Computed values

| formula | space group | theory | remark | Debye temperature derived from elastic moduli [K] |
|---|---|---|---|---|
| La2AsSe | Pmmn | DFT (PBEsol) | - | 276.2 |
| Cu₃KSSe | No. 156 | HSE06 hybrid DFT | - | 170.2 |
| Na4ZnAs2 | R-3m | DFT (PBEsol) | - | 220.9 |
| NaGeP | No. 160 | DFT (PBEsol) | - | 344.7 |
| Ru₂MoMg | No. 123 | DFT (PBEsol) | - | 430.9 |
| ordered PbGe₁.₅Si₁.₅ | No. 38 | SevenNet-0 (machine-learned potential) | doubtful: it relaxed to a cell whose proportions differ from the given one's by over 8% | 164.8 |
| GaZn₂NaO₄ | No. 121 | PBEsol+U | - | 393.0 |
| GaSbAs₂ | No. 166 | DFT (PBEsol) | - | 298.4 |